AgCo2Ni in P4/mmm, iron on the nickel site, 1/8 substitution; BEEF-vdW (remark: doubtful: it includes the strain energy of another functional's geometry); substitution energy E_sub -0.1 eV
Ti2NiB2 in P4/mbm, Cu substituting for Ni, 1 in 8; r2SCAN; substitution energy E_sub 0.9 eV
H3LiMg in R-3, cadmium on the lithium site, 1/8 substitution; WC (remark: doubtful: it includes the strain energy of another functional's geometry); substitution energy E_sub 2.9 eV
ScY2Zn in P4mm, calcium on the yttrium site (next to 1 Sc, 8 Y and 4 Zn), 1/16 substitution; r²SCAN+SOC (remark: doubtful: it includes the strain energy of another functional's geometry); substitution energy E_sub 0.3 eV
D019 Ti3In in P63/mmc, Ge substituting for Ti, 1 in 18; OFR2 (remark: doubtful: it includes the strain energy of another functional's geometry); substitution energy E_sub -0.2 eV
CuMo4NbPt2 in P-4m2, manganese on the copper site, 1/4 substitution; MACE-MPA-0 (machine-learned potential); substitution energy E_sub -0.5 eV
Cu3Au-type Cu3Pt, cadmium on the copper site, 1/24 substitution; LDA (remark: doubtful: it includes the strain energy of another functional's geometry); substitution energy E_sub 0.0 eV
Ge5Si2 in Cm, phosphorus on the silicon site (site 3 of 4), 1/12 substitution; PBEsol; substitution energy E_sub 0.4 eV
rock-salt InP in Fm-3m, Ca substituting for In, 1 in 16; PBEsol; substitution energy E_sub -1.8 eV
Au3BaGe in C2/m, arsenic on the germanium site, 1/6 substitution; PET-MAD-S 1.6 (machine-learned potential); substitution energy E_sub 0.0 eV
CN4Ti8 in P-4m2, niobium on the titanium site (site 4 of 4), 1/16 substitution; r2SCAN; substitution energy E_sub 0.7 eV
C in Fd-3m, Cl substituting for C, 1 in 54; PBEsol (remark: doubtful); substitution energy E_sub 14.5 eV